DFT results

Calculations on tetragonal CuGaSe2(110) grown on cubic Ge(110) with r²SCAN+rVV10 yield an ideal work of separation of 1.60 J/m2, a shortest interatomic distance across the interface of 2.32 angstrom and a potential step due to the interface dipole of -0.01 eV.